{"formula": "LiNiCuZnSb2", "sg": "P4/nmm, tetragonal", "xc": "r²SCAN+rVV10", "heat of formation [eV/atom]": -0.25}
{"formula": "LiMgScNb6O11", "sg": "P21/m, monoclinic", "xc": "r²SCAN", "heat of formation [eV/atom]": -2.72}